- rearranged model of F-containing a-HfO2 with O replaced at an areal density of 1.7 nm⁻² by 2 F per O, 1.20 nm² supercell: r2SCAN+rVV10 (remark: a rebuilt layer, which a real surface needn't reach; one patch of a glass that a learned potential made) mean atoms-in-molecules (AIM) charge by Bader partitioning for added F with Hf coordination number 2 -0.77 e, d(F-Hf), mean for added F bonded to 2 Hf 2.123 Å
- GaN(0001) surface with 3/4 ML NH2 and 1/4 ML NH3 atop Ga, after substitution of Cl for 1.0 NH2 per nm², 1.05 nm² supercell: r2SCAN+rVV10 (remark: the polar slab has an unscreened field) mean atoms-in-molecules (AIM) charge by Bader partitioning for added Cl with Ga coordination number 1 -0.68 e, d(Cl-Ga), mean for added Cl bonded to 1 Ga 2.306 Å
- a rearranged form of bare monoclinic ZrO2(001), after adsorbing 11.2 HBr per nm², 1.07 nm² cell: r2SCAN+rVV10 (remark: a rebuilt layer, which a real surface needn't reach) mean atoms-in-molecules (AIM) charge by Bader partitioning for added H with O coordination number 1 0.62 e, d(H-O), mean for added H bonded to 1 O 0.981 Å
- Ir(100) slab, initially bare, with O surface coverage of 27.2 atoms per square nanometre, 1.18 nm² supercell: r2SCAN+rVV10 (remark: a rebuilt layer, which a real surface needn't reach) mean Bader atomic charge q_B of added O bonded to 3 neighboring Ir, one or more of them over 0.6 Å higher than the O -0.90 e, average O-Ir bond length for added O bonded to 3 Ir (at least one of them more than 0.6 Å above the O) 1.971 Å
- TiN(100) slab, initially bare, with I surface coverage of 2.8 atoms per square nanometre, 0.71 nm² supercell: r2SCAN+rVV10 mean atoms-in-molecules (AIM) charge by Bader partitioning for added I with Ti coordination number 1 -0.57 e, d(I-Ti), mean for added I bonded to 1 Ti 2.713 Å
- initially bare Rh(111), after adsorbing 16.1 Br per nm², 0.75 nm² cell: r2SCAN+rVV10 (remark: a rebuilt layer, which a real surface needn't reach; r2SCAN+rVV10's magnetism here may be an artefact) mean atoms-in-molecules (AIM) charge by Bader partitioning for added Br with Rh coordination number 1 -0.24 e, d(Br-Rh), mean for added Br bonded to 1 Rh 2.426 Å
- initially bare cubic TaN(100), after replacing 10.4 N per nm² by 2 O each, 0.77 nm² cell: r2SCAN+rVV10 (remark: a rebuilt layer, which a real surface needn't reach; r2SCAN+rVV10's magnetism here may be an artefact; the slab may be too thin; the starting surface has a lower form) mean atoms-in-molecules (AIM) charge by Bader partitioning for added O with Ta coordination number 2 -1.16 e, d(O-Ta), mean for added O bonded to 2 Ta 1.929 Å
- diamond(111), with one H on each top C atom, after adsorbing 13.7 H per nm², 0.88 nm² cell: r2SCAN+rVV10 (remark: a rebuilt layer, which a real surface needn't reach) mean atoms-in-molecules (AIM) charge by Bader partitioning for added H with C coordination number 1 -0.02 e, d(H-C), mean for added H bonded to 1 C 1.094 Å
- initially bare Nb(110), after adsorbing 9.8 F per nm², 0.92 nm² cell: r2SCAN+rVV10 mean atoms-in-molecules (AIM) charge by Bader partitioning for added F with Nb coordination number 3 -0.77 e, d(F-Nb), mean for added F bonded to 3 Nb 2.238 Å
- initially bare monoclinic WO3(001), after replacing 3.7 O per nm² by S, 1.08 nm² cell: r2SCAN+rVV10 mean atoms-in-molecules (AIM) charge by Bader partitioning for added S with W coordination number 1 -0.51 e, d(S-W), mean for added S bonded to 1 W 2.121 Å
- NbN(100) slab, initially bare, with H surface coverage of 10.3 atoms per square nanometre, 0.78 nm² supercell: r2SCAN+rVV10 (remark: a rebuilt layer, which a real surface needn't reach) mean atoms-in-molecules (AIM) charge by Bader partitioning for added H with Nb coordination number 1 -0.49 e, d(H-Nb), mean for added H bonded to 1 Nb 1.825 Å
- β-Si3N4(0001) with 6.0 NH2 and 6.0 NH per nm², after adsorbing 5.3 HF per nm², 1.50 nm² supercell: r2SCAN+rVV10 mean atoms-in-molecules (AIM) charge by Bader partitioning for added F with Si coordination number 1 -0.89 e, d(F-Si), mean for added F bonded to 1 Si 1.604 Å
- initially bare tetragonal SrTiO3(001), TiO2-ended, after adsorbing 5.0 HF per nm², 1.21 nm² cell: r2SCAN+rVV10 (remark: a rebuilt layer, which a real surface needn't reach) mean atoms-in-molecules (AIM) charge by Bader partitioning for added H with O coordination number 1 0.62 e, d(H-O), mean for added H bonded to 1 O 0.978 Å
- HBr/Si(111)-(2×2) (adatoms plus rest atoms) at 7.8 HBr nm⁻², from the clean surface, 1.53 nm² supercell: r2SCAN+rVV10 (remark: a rebuilt layer, which a real surface needn't reach) mean atoms-in-molecules (AIM) charge by Bader partitioning for added Br with Si coordination number 1 -0.68 e, d(Br-Si), mean for added Br bonded to 1 Si 2.222 Å
- α-Al2O3(1-102) (initially bare) at a coverage of 4.1 HBr/nm², 1.22 nm² supercell: r2SCAN+rVV10 mean atoms-in-molecules (AIM) charge by Bader partitioning for added H with O coordination number 1 0.61 e, d(H-O), mean for added H bonded to 1 O 0.998 Å
- surface-hydroxylated hexagonal La2O3(0001) with a rearranged, OH-bearing structure, after adsorption of 3.3 × 10¹⁴ HCl molecules/cm², 1.20 nm² supercell: r2SCAN+rVV10 (remark: a rebuilt layer, which a real surface needn't reach) mean atoms-in-molecules (AIM) charge by Bader partitioning for added Cl with La coordination number 3 -0.78 e, d(Cl-La), mean for added Cl bonded to 3 La 3.032 Å